* AgRu (#187): GGA-PBEsol density of states within about 0.2 eV of the Fermi energy 1.387 states/eV per atom, ⟨v$_{F}$⟩ 3.421 10⁵ m/s
* (110)-oriented ZB indium phosphide surface, 12.5 Å thin film: HSE06@PBE theoretical electronic band gap 1.75 eV; vs lab value: bulk InP (zincblende, F-43m): band gap 1.42 eV (0 K)
* Li$_{4}$Ag$_{2}$PbBi (#160): r2SCAN+SOC density of states within about 0.2 eV of the Fermi energy 0.178 states/eV per atom
* Sn$_{2}$Ge$_{3}$Si$_{7}$ (#156), bismuth dopant on a tin site (next to 4 Si), substituted fraction x = 1/6: r²SCAN substitution energy 1.21 eV
* PbGeO$_{4}$ (#65): GGA-PBE mean atomic volume 12.1 Å3/atom
* NbV3O8 (Cmmm), neutral V vacancy (site 2 of 2), 24-atom cell, from the pure elements: GGA-PBE (remark: doubtful: it includes the strain energy of another functional's geometry) E$_{form}$ 4.28 eV
* A15 Nb3Ge (Pm-3n): r²SCAN cell parameter a 5.144 Å; vs lab value: a = 5.166 Å (β-W)
* BaSrCuO$_{3}$ (#44): SevenNet-l3i5 (machine-learned potential) (remark: without LO-TO splitting) highest optical phonon frequency at Γ 481 cm-1
* Ta$_{2}$Co (#140), iron dopant on a cobalt site, -1% equibiaxial strain parallel to (001), Fe doping level 12.5%: optB88-vdW density of states within about 0.4 eV of the Fermi energy 0.937 states/eV per atom
* (001)-oriented barite-type KO$_{4}$Cl surface, 3.6 Å thin film: GGA-PBEsol E$_{surf}$ 0.11 J/m²
* Pt$_{2}$Ge (#157), aluminum dopant on a germanium site (site 2 of 2), substituted fraction x = 1/9: GGA-PBE density of states within about 0.4 eV of the Fermi energy 0.274 states/eV per atom
* TaMnSi4 (C2/m): PET-OMat-S (machine-learned potential) lowest optical phonon frequency at Γ (imaginary shown as negative) 183.2 cm-1